Simulation summary

## H-passivated Si(100)-(2×1), each dimer atom bonded to one H, reaction Si-H* + NiCp2 → Si-Ni(C5H5)* + CpH (ligand exchange on a hydrogen-ended surface), surface cell area 1.18 nm²
r²SCAN+rVV10 results
ZPE(adsorbed state before reaction) − ZPE(separated reactants): 0.01 eV
zero-point correction to ΔE_rxn, from the separated reactants to the separated products: 0.06 eV

## a-SiO2 (1.4 free OH nm⁻²), etch step (*O)2SiF2 + HF(g) → (*O)SiF3 + *OH (HF breaking the Si-O back bond, with a neighbouring group of the surface as the proton's relay; once the site has reacted with 1 HF), attack on the 1.61 Å bond of the Si with pre-reaction bonds to F (1.58, 1.58 Å) and O (1.59, 1.61 Å), in a cell of 1.45 nm²
r²SCAN+rVV10 results
remark: one patch of a glass that a learned potential made; one site of one small amorphous model; the surface is metastable, as it has a lower form
ΔE_ZPE of adsorption into the pre-reaction state: 0.08 eV